Calculated properties

Formula  Space group  Theory  Calculated Eg (direct) [eV]
NiO₄V  C2/m, monoclinic  HSE06  1.63